Simulation summary

crystal & symmetry & system & method & remark & result \\
\hline
cubic AlN (aluminum nitride) & F-43m & shifted antiphase boundary on (110), laterally translated relative to the ideal structure, repeat distance of 30 Å & TASK on r2SCAN geometries & not checked against measurements; a shift away from the gap comes only from the repetition & computed BGN 0.133 eV; valence band edge shift with respect to the perfect crystal 0.211 eV; ΔEc relative to the perfect crystal (positive = higher in energy) 0.077 eV \\
beta-Si3N4 & - & O_i & r2SCAN with HSE06 band edges & a lower state may be missing; the host's gap may be too narrow & acceptor ionization energy (-/0) 2.38 eV; charge-state transition level (-/0) under the CBM 3.39 eV; charge-state transition level (2-/-) referenced to the VBM 2.72 eV; charge-state transition level (2-/-) under the CBM 3.04 eV \\
cubic Pt3O4 (platinum oxide) & Pm-3n & r2SCAN-relaxed structure & r2SCAN + spin-orbit coupling + Boltzmann transport with a constant mean free path & not checked against measurements & three-axis average of the transverse orbital MR at a field-mean free path product of 100 T nm 0.78 %; three-axis average of the transverse orbital MR at a field-mean free path product of 1000 T nm 28 %; longitudinal orbital MR ratio [ρ(B) − ρ(0)]/ρ(0) at Bℓ = 100 T nm, three-axis mean 0.15 %; longitudinal orbital MR ratio [ρ(B) − ρ(0)]/ρ(0) at Bℓ = 1000 T nm, three-axis mean 3.2 % \\
reduced-density amorphous InGaZnO4 (ρ = 5.24 g cm⁻³) & - & O atom (bonded to 1 In and 2 Ga; 2.70 Å from the defect) at interstitial H (charge +1; as a hydroxyl; nearest metals Ga at 2.5 Å, Zn at 2.7 Å, In at 2.9 Å, Ga at 3.0 Å and In at 3.0 Å) & HSE06 on r2SCAN geometries & such values missed their lab check; a learned potential made the glass & NQCC C_Q for ¹⁷O 6.02 MHz \\
gaseous C2N2 & - & name: cyanogen & r2SCAN-D4//ωB97X-D3(BJ) & - & adiabatic ionization energy 12.89 eV \\
surface reaction NHCH2CH2N_ads → NCH2CH2N_ads + H_ads on NiAl(110), Al/Ni termination & - & - & rev-vdW-DF2 & this method missed its lab check & barrier height from the adsorbed reactant to the transition state 1.02 eV \\
Mg on Ta's site in amorphous Ta2N & - & mean over sites & RPBE on r2SCAN geometries & not checked against measurements; a learned potential made the glass; only 2 sites gave a value; sites were chosen for an easy hop of the host's atom & migration barrier into a neighboring Ta vacancy 0.36 eV; Ea(vacancy hop) − Ea(Ta self-hop), from barrier difference minus vacancy binding -0.63 eV \\
gas-phase negative ion formation via e⁻ + PH2(CF3) → PH(CF3) + H⁻ & - & - & r2SCAN-D4//ωB97X-D3(BJ) & not checked against measurements & Eth (thermochemical, 0 K) 2.68 eV \\
gas-phase dissociative electron attachment e⁻ + ZrF2(NMe2)2 → ZrF(NMe2)2 + F⁻ & - & - & B2GP-PLYP-D3(BJ)//ωB97X-D3(BJ) & not checked against measurements & Eth (thermochemical, 0 K) 3.36 eV \\
H-covered Si(001)-2×1 & - & reaction H* + H* → H2(g) (recombinative desorption; both atoms leave one Si atom) with both atoms from the first of two neighbouring top atoms that aren't dimerised (SiH-H and GeH-H), 2.36 nm² cell & transition-state theory on ωB97M-V//r2SCAN+rVV10 with a CCSD(T) cluster correction & r2SCAN+rVV10 missed its lab check on barriers & log10 k (k in s⁻¹) at 400 °C -1.8; log10 k (k in s⁻¹) at 600 °C 1.8; log10 k (k in s⁻¹) at 800 °C 4.0; log10 k (k in s⁻¹) at 1000 °C 5.5 \\
isolated neutral H–Cu diatomic system & - & lowest electronic state found, head-on collision, vs. center-of-mass energy & scalar-relativistic MP2 & not checked against measurements & r_min at 1000 eV 0.1585 Å; r_min at 3000 eV 0.0796 Å \\
decomposition of surface-bound HCN to surface-bound CH and nitrogen adatom on Co(0001) & - & - & harmonic transition-state theory on RPBE//rev-vdW-DF2 & - & log10 k_fwd (s⁻¹) at 200 °C -0.8; log10 k_fwd (s⁻¹) at 300 °C 1.6; log10 k_fwd (s⁻¹) at 400 °C 3.3; base-10 logarithm of the per-site reverse rate constant in s⁻¹ at 300 °C and unit coverages 3.0; log₁₀ of the surface reaction probability per collision from the gas phase at 300 °C -6.7 \\
ZrO2(-111) (monoclinic, hydroxylated, bridging OH at 4.5 nm⁻²) & - & N atom (bonded to H and 2 Si, and to Zr of the surface; donating an H bond to O) of intact adsorbed SiMe3(NHSiMe3), coverage 0.75 × 10¹⁴ cm⁻² & r2SCAN ΔSCF on r2SCAN+rVV10 geometries & not checked against measurements; a bond of the surface opens & core-level N 1s binding-energy shift (relative to N bonded to H and 2 Si in gaseous SiMe3(NHSiMe3)) -0.38 eV; initial-state part of the N 1s shift (relative to N bonded to H and 2 Si in gaseous SiMe3(NHSiMe3)) 1.06 eV; final-state (screening) part of the N 1s shift (relative to N bonded to H and 2 Si in gaseous SiMe3(NHSiMe3)) -1.44 eV \\
thermal ALD of CoAl on Al/Co-terminated CoAl(110) using Co2(CO)8, Al(CH3)2Cl and H2 in sequence & - & doses: 10 Pa for 2 s then 100 Pa for 10 s then 100 Pa for 10 s, with 5 s purges & a mean-field microkinetic model on RPBE//rev-vdW-DF2 (worse than guessing on published processes) & this model missed its lab check; growth from the precursor alone may be false; the model has no sink for the precursor's carbon, so any that stays limits growth; unlimited, CVD-like growth from an endless supply of gas, off the film's composition, with solid C favoured & net Al GPC at 400 °C 7.4 atoms/nm²; net Co GPC at 400 °C 160000 atoms/nm² \\
isolated neutral Cu–Ru diatomic system & - & spin-polarized (unrestricted), lowest state found & scalar-relativistic Hartree-Fock & unlike r2SCAN's & net number of unpaired electrons at 0.6 Å 3; net number of unpaired electrons at 0.7 Å 3; net number of unpaired electrons at 0.8 Å 3; net number of unpaired electrons at 0.9 Å 3; net number of unpaired electrons at 1 Å 3; net number of unpaired electrons at 1.1 Å 3 \\
amorphous In-Ga-Zn oxide (In:Ga:Zn = 1:1:2) & - & O atom (bonded to 1 Ga and 2 Zn; 3.08 Å from the defect) at an O vacancy holding one H (charge +1; as H on metal; the missing O was bonded to 1 In, 1 Ga and 2 Zn; nearest metals In at 2.0 Å, Zn at 2.3 Å, Zn at 2.4 Å, Ga at 2.7 Å and Zn at 3.5 Å) & LAK on r2SCAN geometries & such values missed their lab check; a learned potential made the glass; includes a lasting rearrangement of the glass & NQCC C_Q for ¹⁷O 4.66 MHz \\